{"compound": "MnCo5As", "space_group": "P4/mmm", "method": "GGA-PBEsol", "remark": "doubtful", "E_form [eV atom⁻¹]": 0.00}
{"compound": "TaMoGe2Si2", "space_group": "Amm2", "method": "mBEEF", "E_form [eV atom⁻¹]": -0.24}
{"compound": "ScPt2In intermetallic", "space_group": "P6_3/mmc", "method": "r2SCAN meta-GGA", "E_form [eV atom⁻¹]": -1.00}
{"compound": "WRu3 intermetallic", "space_group": "P4/mmm", "method": "r2SCAN meta-GGA", "E_form [eV atom⁻¹]": 0.12}
{"compound": "barium beryllium arsenide Ba2BeAs2", "space_group": "Cmc2_1", "method": "PET-MAD-S 1.6 (machine-learned potential)", "E_form [eV atom⁻¹]": -1.06}
{"compound": "ScIr2Ga intermetallic", "space_group": "Fm-3m", "method": "PET-OMat-S (machine-learned potential)", "E_form [eV atom⁻¹]": -0.78}
{"compound": "HfSiC2", "space_group": "P6_3mc", "method": "GGA-PBEsol", "E_form [eV atom⁻¹]": -0.05}
{"compound": "Ga2Te4S", "space_group": "C2/m", "method": "rVV10", "E_form [eV atom⁻¹]": -0.16}